Computed values

compound  space group  case  method  remark  result
Ta5Pd  P4/mmm  (101) surface, 12.4 Å film  SevenNet-0 (machine-learned potential)  -  surface energy σ 2.5 J/m2
ZnBeSe2  P-4m2, #115  -  r²SCAN  -  calculated width of the largest electronic gap close to E_F 3.015 eV; calculated occupied-unoccupied gap 3.015 eV
Ni6ZnGa8  R-3  (0001) surface, 9.7 Å film  N12  doubtful: it includes the strain energy of another functional's geometry  surface energy σ 1.5 J/m2
AgPd8Fe2  C2/m, #12  -  PBEsol  -  magnetization M 0.8 μB/atom
(100) Ca2MgSbBi surface  Cmc21, #36  9.4 Å slab  TASK  -  valence band maximum below the vacuum level 3.7 eV
(001) MoTa2Ge2Si4 surface  C2, #5  13.2 Å slab  HSE06  -  calculated band gap 0.0 eV
CoRh  P-3m1, #164  -  PET-OMat-S (machine-learned potential)  -  bulk modulus B 215 GPa
AuCa5Si2  Fmmm, #69  Bi dopant on a Si site, 1-in-8 replacement  r²SCAN  doubtful: the average over energy may be far from the value at the Fermi level itself, and can even change the other way  density of states N(E) averaged over approximately E_F ± 0.4 eV 0.516 states/eV per atom
Zn2Cd3S2Te3  R3m, #160  -  Stillinger-Weber (force field)  -  lowest q = 0 optical phonon frequency ν_opt (minus sign if imaginary) 35.85 cm^-1
ZnCd3S3Se  Cm, #8  -  PBEsol  -  ΔH_f -0.6 eV per atom
(10-11) Sn2AuNi2Sb2 surface  R-3m, #166  3.7 Å slab  PBEsol+DMFT  -  largest lasting magnetic moment of any d shell in the paramagnetic regime 0.063 μB; maximum instantaneous local moment of a d shell 0.949 μB; mass enhancement m*/m 1.148
Ga6NP3As2  Pm, #6  -  PET-MAD-S 1.6 (machine-learned potential)  -  Debye temperature from elastic constants 396.5 K
In5MnCa  P4/mmm, #123  neutral vacant In site (11-fold site), 28-atom simulation cell  PBEsol  -  density of states N(E) averaged over approximately E_F ± 0.4 eV 0.549 states/eV per atom; spin polarization around the Fermi energy 1.02 %; net spin magnetisation per cell 0.121 μB; highest spin moment of any atom 3.274 μB
lithium zinc germanate  Pmn21, #31  -  rigid-ion Morse (force field)  -  volume per atom 11 Å³/atom
InGa5Te3Se3  Cm  -  MS-PBEl  -  calculated band gap 1.3 eV
(100) NiLaGe3 surface  I4mm, #107  4.4 Å slab  r²SCAN  -  calculated band gap 0.0 eV